First-principles data

| Compound | Space group | Case | Theory | Result |
|---|---|---|---|---|
| FeB-type titanium monosilicide | - | (100) face, film thickness 13.1 Å | DFT-PBE | surface energy 2.33 J/m2 |
| SnCSi6 | R3m | - | SCAN | D(E) averaged from about 0.4 eV below to about 0.4 eV above EF 0.090 states/eV per atom |